{"compound": "chalcopyrite cadmium tin arsenide", "system": "spin-paired calculation", "measured": "CdSnAs2 (chalcopyrite, I-42d): density 5.72 g/cm³", "method": "r2SCAN+rVV10", "D_calc [g cm⁻³]": 5.65, "energy of cohesion [eV per atom]": 2.91, "density of states at the Fermi level [per eV per atom]": 0.001}
{"compound": "(111)-oriented triclinic La7ThTa7SiO32 surface", "space_group": "P1, no. 1", "method": "DFT-PBEsol", "surface formation energy [J m⁻²]": 1.01}
{"compound": "orthorhombic Zr3Ni2CuSn3", "space_group": "Imm2, no. 44", "method": "r2SCAN+rVV10", "bulk modulus B [GPa]": 130}
{"compound": "hexagonal Tl2OsO5", "space_group": "P6_3/m, no. 176", "method": "DFT-PBEsol", "bulk modulus B [GPa]": 27}
{"compound": "monoclinic YBi3O6", "space_group": "C2, no. 5", "method": "DFT-r2SCAN", "heat of formation [eV per atom]": -1.89}
{"compound": "(102)-oriented tetragonal Li4CuGa2SbS8 surface", "space_group": "P-42m, no. 111", "method": "r2SCAN+rVV10", "remark": "may be polar", "surface formation energy [J m⁻²]": 0.66}
{"compound": "monoclinic Ta2V4O13", "space_group": "C2/m, no. 12", "method": "DFT-r2SCAN", "cell volume per atom [Å³/atom]": 12.5}
{"compound": "In7BAs8S32", "space_group": "P-4", "method": "r2SCAN+rVV10", "magnetization M [μB per atom]": 0.00}